Simulation summary

| Compound | Symmetry | Case | Functional | Remark | Result |
|---|---|---|---|---|---|
| MnPtGe | P-6m2, hexagonal | - | HSE06 hybrid DFT | doubtful: it includes the strain energy of another functional's geometry | heat of formation -0.51 eV per atom |
| In6GaN7 | I-4m2, tetragonal | - | GFN1-xTB (tight binding) | - | elastic stiffness constant C44 38.66 GPa; Poisson's ratio (Voigt–Reuss–Hill average) 0.320; Vickers hardness H_V from an empirical formula 4.923 GPa |
| ordered Hg0.4Zn0.6S0.8Se0.2(100) surface | I-4m2, tetragonal | d_slab = 3.9 Å | HSE06 hybrid DFT | - | VBM depth below vacuum 6.24 eV |
| CaScSb(001) surface | I4/mmm, tetragonal | d_slab = 16.0 Å | r2SCAN meta-GGA | - | calculated energy gap 0.00 eV |